Calculated properties

GGA-PBEsol gives the band of the Si-O stretch of OH bonded to Si (mixed with the bend of OH bonded to Si; motion of the slab's own bonds; the higher in wavenumber of 2 such; one mode per cell) at the reacting site before the step O-H* + O-SiCl3* → (O)2SiCl2* + HCl (earlier: SiCl4 binds at O-H and loses Cl as HCl) on amorphous SiO2 with 4.1 OH per nm² (1.5 nm² cell) (remark: such values missed their lab check in r2SCAN+rVV10; one small patch, and a learned potential made the glass) a ν̃_harm of 1025 cm⁻¹.